Computed values

| compound | space group | case | functional | remark | E<sub>vac</sub> − E<sub>F</sub> [eV] |
|---|---|---|---|---|---|
| (100) Hf<sub>2</sub>WGa<sub>2</sub> surface | P4/mbm | 3.4 Å film | r2SCAN | - | 4.07 |
| NiAu5Cu6 | Cmmm | (010) surface, 11.7 Å film | r2SCAN | - | 4.80 |
| (10-10) Bi<sub>2</sub>AsTe surface | R-3m | 7.8 Å film | r2SCAN+SOC | - | 4.45 |
| (101) Zr<sub>5</sub>Mo surface | P4/mmm | 12.7 Å film | r2SCAN | doubtful: the cells may differ in a second way, such as a distortion that only some of them made, so their differences needn't come from the stated change | 3.36 |
| Pt7Sn3 | C2/m | (110) surface, 7.6 Å film | PBEsol | - | 5.02 |
| CuGa<sub>2</sub>Te<sub>4</sub> | - | slab cut parallel to the (101) plane, about 10 Å thick (on the ordered crystal's own axes) | r2SCAN | - | 5.29 |
| (110) YPtGa<sub>4</sub> surface | Cmcm | 12.2 Å film | optB88-vdW | - | 3.65 |
| (10-10) Sc<sub>4</sub>Au<sub>3</sub>Ge surface | R-3m | 4.1 Å film | PBEsol | - | 3.48 |
| Ta<sub>8</sub>Zn | - | slab cut parallel to the (110) plane, about 14 Å thick, with Ti for the outermost Ta | HISS | doubtful | 3.78 |
| InSbTe<sub>2</sub> | - | selenium at the tellurium position (5-fold site) in a sheet, 1 in 16 | PBEsol | - | 4.01 |
| Au4Ag7Sb | C2/m | (110) surface, 11.2 Å film | LDA | - | 4.74 |
| (001) Ti<sub>4</sub>C<sub>2</sub>O surface | C2/m | 9.2 Å film | optB88-vdW | - | 4.19 |
| (110) Y<sub>3</sub>Ru<sub>2</sub>Ni surface | P4/mmm | 9.5 Å film | LDA | - | 3.81 |
| MoVSeTe<sub>3</sub> | C2/m | atomically thin sheet, 3 layers | LDA | doubtful | 5.41 |
| (110) Sc<sub>2</sub>RuPd surface | P4/mmm | 4.6 Å film | r2SCAN | - | 3.84 |
| NbW | - | slab cut parallel to the (010) plane, about 11 Å thick ({100} on the underlying cubic axes), with Re for the outermost W | PBEsol | - | 4.10 |